Computed values

Calculations on CuGe2P3 [Imm2] with DFT-PBEsol (remark: without LO-TO splitting) yield a maximum zone-center phonon frequency (no LO-TO splitting) of 394 cm^-1.

With r2SCAN+rVV10, we obtain for HfAl2Mn3 [P4/mmm] a volume per atom of 15.2 Å3/atom.